{"compound": "PdBaSi2", "space_group": "Pmmn, no. 59", "system": "(001) face, Ba termination above 2 Si", "method": "r2SCAN", "tensile surface stress τ averaged over in-plane directions [N/m]": 0.5}
{"compound": "CdHgMg2Se4", "space_group": "I-42m, no. 121", "system": "aluminum replacing magnesium, in the growth regime where the defect forms most readily", "method": "r²SCAN+rVV10 with HSE06 band edges", "formation energy in the +1 charge state with the Fermi level at the valence band maximum [eV]": -1.20, "formation energy in the 0 charge state with the Fermi level at the valence band maximum [eV]": 0.76}
{"compound": "AlAgSeS", "space_group": "Cc, no. 9", "system": "vacant sulfur site", "method": "DD-RSH-CAM", "transition level (2+/0) above E_v [eV]": 1.32, "transition level (2+/0) below E_c [eV]": 2.01, "acceptor level (0/-) above E_v [eV]": 2.74, "acceptor level (0/-) below E_c [eV]": 0.58, "double acceptor level (-/2-) above E_v [eV]": 3.24, "double acceptor level (-/2-) below E_c [eV]": 0.08}
{"compound": "Hf3SnO8", "space_group": "P2", "system": "F on O's site, site 2e at 0.28 0.21 0.82", "method": "r²SCAN with HSE06 band edges", "transition level (+/-) above E_v [eV]": 4.34, "transition level (+/-) below E_c [eV]": 1.17}